tetragonal GaClF2 (P4212) by HSE06+D3 => volume 18 Å^3/atom
orthorhombic Ti2Si3S (Cmcm) by r²SCAN => weighted surface energy of the Wulff shape 0.91 J m-2, fraction of the Wulff shape covered by the predominant {hkl} family 55 %, ECS flatness 2.76, elongation of the equilibrium morphology 1.06, sphericity (Wulff construction) 0.78, E_form (5 nm NP) -0.666 eV atom⁻¹
monoclinic LiReO4 (C2/m) by r²SCAN => computed energy gap 4.4 eV
cubic Ni3TeO6 (Ia-3) by r²SCAN => compression modulus 167 GPa
orthorhombic GaAl4Sb5 (Cmc21) by HSE06 with spin-orbit coupling => computed energy gap 1.2 eV [experimental value: Al0.8Ga0.2Sb (alloy, F-43m): band gap = 1.49 eV (300 K, cast ingot, p-type 8.6e17 to 2.8e18 cm-3, optical)]
monoclinic Mg8CdMo15O32 (Cm) by r²SCAN+U => compression modulus 153 GPa
monoclinic Sc2TeSe2 (C2) by r²SCAN+rVV10 => modulus of rigidity (G) 34 GPa, Young's modulus E 83 GPa
monoclinic Nb20Co3Pt6Al (P2/m) by r²SCAN => compression modulus 208 GPa